formula; symmetry; functional; result; experiment
K2ThCl6; P-62m; PBEsol; crystallographic density D_x 3.73 g cm⁻³; -
Nd₂BiN₂; I4/mmm; r²SCAN+rVV10; "crystallographic density D_x 7.49 g cm⁻³; decomposition energy ΔE_d (compound minus competing phases) 471 meV/atom; density of states at the Fermi energy 0.43 per eV per atom"; -
LuSe₂; Immm; vdW-DF-cx; "crystallographic density D_x 8.15 g cm⁻³; decomposition energy ΔE_d (compound minus competing phases) 30 meV/atom; density of states at the Fermi energy 0.32 per eV per atom"; -
AlSi2ON3; P21/m; r2SCAN; "crystallographic density D_x 3.11 g cm⁻³; decomposition energy ΔE_d (compound minus competing phases) 68 meV/atom; cohesive energy 6.03 eV atom⁻¹"; AlSi2ON3 (β, P63/m): density 3.112 g/cm³ (calculated from lattice parameters)
Na2TaNbO4; P-3m1; r2SCAN; "crystallographic density D_x 7.34 g cm⁻³; decomposition energy ΔE_d (compound minus competing phases) 9 meV/atom; cohesive energy 5.94 eV atom⁻¹"; -
Ge₂SbAsSe₂; P3m1; r²SCAN+rVV10; "crystallographic density D_x 5.64 g cm⁻³; cohesive energy 3.37 eV atom⁻¹"; -
GeSiTe₃; R3m; r²SCAN+D4; "crystallographic density D_x 5.81 g cm⁻³; decomposition energy ΔE_d (compound minus competing phases) 86 meV/atom; density of states at the Fermi energy 0.28 per eV per atom"; -
Y₅NbMo₂O₁₆; P2/c; PBEsol; "crystallographic density D_x 5.52 g cm⁻³; decomposition energy ΔE_d (compound minus competing phases) 27 meV/atom"; -